Simulation summary

- Ru in P63/mmc, N-P pair (interstitial N and P on Ru's site), 96-site supercell, 3.50 Å apart, sharing 1 host neighbour, N beside 6 Ru: DFT-r2SCAN off-centre shift of phosphorus relative to its lattice site 0.20 angstrom